With r2SCAN, we obtain for CeAm₂O₆ in P3̄m1, #164 an electronic DOS at the Fermi energy of 0.58 per eV per atom.

With r2SCAN+rVV10, we obtain for CsLaTeBr₂ in Cmcm, #63 a volume per atom of 42 Å³/atom.

Calculations on Tl₈Br₃Cl₄ in C2/m, #12 with r2SCAN+rVV10 yield an enthalpy of formation of -0.9 eV/atom.

Calculations on MgAs₂ in I4₁22, #98 with r2SCAN yield a conduction-band effective mass of 0.18 m₀.

With r2SCAN+U, we obtain for Ni₂SbO₃ in P1̄, #2 an E_above_hull of 316 meV per atom, a density of 5.77 g/cm^3 and a formation energy with SOC of -0.936 eV/atom.

With r2SCAN, we obtain for Sr₂CuRhO₆ in I4/m, #87 a zz component of the Sr electric-field-gradient tensor in its principal axis system of -5.12 ×10²¹ V/m², an electric field gradient asymmetry η at the strontium nucleus of 0.00, an absolute value of the nuclear quadrupole coupling constant of strontium of 37.8 MHz, a highest ν_NQR(Sr) of 6.30 MHz, a zz component of the Cu electric-field-gradient tensor in its principal axis system of -4.64 ×10²¹ V/m² and an electric field gradient asymmetry η at the copper nucleus of 0.00.

With r2SCAN+rVV10, we obtain for CsCuIrBr₆ in C2, #5 a NN Cu–Br separation of 2.44 Å, a NN Ir–Br separation of 2.47 Å and a NN Cs–Br separation of 3.54 Å.

Calculations on ScTi2Pd2In3 in Amm2 with r2SCAN yield a bulk modulus B_0 of 108 GPa.